Calculated properties

* VSnS2Se2 in P-3m1, no. 164, -2% (0001) biaxial strain: DFT-LDA net moment 0.14 μB/atom
* CaMn2As2 in P-3m1: MS-B86bl (remark: not the ground state) net moment 1.92 μB/atom
* CrIr3 in Pm-3m, no. 221, -0.75% (110) biaxial strain: DFT-LDA net moment 0.27 μB/atom
* CrAl in Pm-3m, no. 221: LDA+SOC (remark: not the ground state) net moment 1.29 μB/atom
* Sc2MnNiAu8 in I4/mmm, no. 139: HSE06 hybrid DFT net moment 0.41 μB/atom
* RbMnSe2 in I-4m2, no. 119: DFT (PBEsol) net moment 1.00 μB/atom
* Mn2AlB2 MAB phase, (001) in-plane biaxial strain of +3%, no out-of-plane cell relaxation: DFT (PBEsol) net moment 0.20 μB/atom
* BeMn3Se4 in R3m, no. 160: r2SCAN meta-GGA (remark: not the ground state) net moment 1.88 μB/atom
* NiRh2 in I4/mmm, no. 139, keeping the IrRh2 lattice: DFT (PBEsol) net moment 0.32 μB/atom
* CoCuPt8 in Cmmm: WC net moment 0.31 μB/atom
* CuV2O6 in P-1, no. 2: r2SCAN+rVV10 net moment 0.11 μB/atom
* PrIrSi in P4/nmm, no. 129: r2SCAN meta-GGA (remark: doubtful: it relaxed to a cell whose proportions differ from the given one's by over 8%; 4f moments left out) net moment 0.00 μB/atom
* Cs2SrMnI5Br in I4mm, no. 107: HSE06 hybrid DFT net moment 0.50 μB/atom
* CaCrF6 in R-3m, no. 166, keeping the SrCrF6 lattice: SOGGA11 net moment 0.25 μB/atom
* VIrO4 in Cmmm, no. 65: PBEsol+SOC net moment 0.11 μB/atom
* HfFe2Pd9 in P-3m1, no. 164: HISS (remark: not the ground state) net moment 0.73 μB/atom